Calculated properties

Crystal, Case, Method, Remark, log10 P at 25 °C for that cell (dilute-gas permeability P in mol/(m·s·Pa)), log10 P at 200 °C for that cell (dilute-gas permeability P in mol/(m·s·Pa)), log10 P at 400 °C for that cell (dilute-gas permeability P in mol/(m·s·Pa)), log10 P at 900 °C for that cell (dilute-gas permeability P in mol/(m·s·Pa))
borosilicate glass (BSG) with 4 B atoms per 15 Si atoms (Si30B8O72 cell), "one H2 molecule, at one cell's bottleneck, in a ring of 8 Si, 2 B and 10 O atoms, centred 2.05 Å from the nearest atom of the undisturbed glass, closest contact H to O 2.27 Å", transition-state theory on r2SCAN+rVV10, not checked against measurements; the glass is a bond-switching model; uncertain by an order of magnitude or more; a real film may be far more permeable, -21.6, -18.4, -16.7, -14.9